DFT results

Compound, Case, Method, Remark, Cu 2p3/2 core-level binding energy relative to EF (calibrated against one experimental peak) [eV], Cu 2p3/2 BE shift from the substrate signal [eV]
Cu(111) (clean surface), "surface Cu atom (bonded to 9 Cu, and to N of the adsorbate; 0.1 Å above the adsorbate-free surface's top heavy atom; one of 2 alike) beside the adsorbed product of the step NH2* → NH* + H* (earlier: NH2 is adsorbed alone), adsorbate coverage of 1.14 per nm²", RPBE ΔSCF on r²SCAN+rVV10 geometries, the product may have lower forms, 932.59, -0.22